Calculated properties

## tetragonal K2HgGeSe4(100) slab (space group I-42m), 7.9 Å slab
HSE06 results
theoretical electronic band gap: 2.99 eV

## cubic TaMn2Si(110) slab (space group Fm-3m), 6.2 Å slab
HISS results
theoretical electronic band gap: 0.00 eV

## tetragonal TaTi3Mo2Pt2 (space group I4mm)
HSE06 results
theoretical electronic band gap: 0.00 eV

## ilmenite magnesium titanium trioxide(10-11) slab, 4.2 Å slab
HSE06 results
theoretical electronic band gap: 5.11 eV
measured: bulk MgTiO3 (R-3): band gap = 3.7 eV (298 K)

## rhombohedral MgCN2 (magnesium carbodiimide) (space group R-3m), (11-20) surface plane, 4.9 Å slab
MGGAC results
theoretical electronic band gap: 4.06 eV

## EuZnSbF (space group P4/nmm), (101) surface, 7.7 Å film
HSE06 results
theoretical electronic band gap: 1.13 eV

## hexagonal VNiGa(11-20) slab (space group P-6m2), 4.1 Å slab
HSE06 results
theoretical electronic band gap: 0.00 eV

## Y2Pt6Al (space group C2/m)
HSE06 results
theoretical electronic band gap: 0.00 eV

## Y2C (yttrium hypocarbide), (10-11) slab, around 9 Å in thickness
WC results
theoretical electronic band gap: 0.00 eV

## Sc3RuPt2, (10-10) film, about 12 Å thick ({211} on the underlying cubic axes)
HSE06 results
theoretical electronic band gap: 0.00 eV

## tetragonal SrAu4ZnIn (space group I-4m2)
HSE06 results
theoretical electronic band gap: 0.00 eV

## trigonal BaZn2Bi2(10-11) slab (space group P-3m1), 10.8 Å slab
r²SCAN results
theoretical electronic band gap: 0.26 eV

## rhombohedral Rb4BeP2(11-20) slab (space group R-3m), 8.6 Å slab
HSE06 results
theoretical electronic band gap: 0.73 eV

## trigonal Sr3P2 (tristrontium diphosphide) (space group P-3m1), (10-10) surface plane, 8.8 Å slab
HISS+SOC results
theoretical electronic band gap: 0.48 eV

## orthorhombic SnGeSSe(100) slab (space group Pmmn), 8.0 Å slab
HSE06 results
theoretical electronic band gap: 1.26 eV

## orthorhombic Na4TlI5(010) slab (space group Immm), 13.2 Å slab
r²SCAN results
theoretical electronic band gap: 3.87 eV

## BeCd4S5 (space group I-4)
HSE06 results
theoretical electronic band gap: 2.62 eV

## tetragonal Ir2CoNi(100) slab (space group I-4m2), 7.2 Å slab
HSEsol results
theoretical electronic band gap: 0.00 eV

## tetragonal SeO2 (selenious anhydride) (space group P41212)
HSE06 results
theoretical electronic band gap: 3.66 eV

## LiZr2N3 (space group P-3m1)
r²SCAN results
theoretical electronic band gap: 2.14 eV

## rhombohedral Ca2AsI(11-20) slab (space group R-3m), 8.7 Å slab
HISS+SOC results
theoretical electronic band gap: 2.08 eV

## orthorhombic Cs2PdH2(001) slab (space group Pnnm), 10.8 Å slab
HISS+SOC results
theoretical electronic band gap: 2.40 eV

## monoclinic La3GaAl4O12 (space group Cm)
HSE06 results
theoretical electronic band gap: 5.28 eV

## rhombohedral HgZn4S2Te3(11-20) slab (space group R3m), 6.2 Å slab
HSE06 results
theoretical electronic band gap: 2.38 eV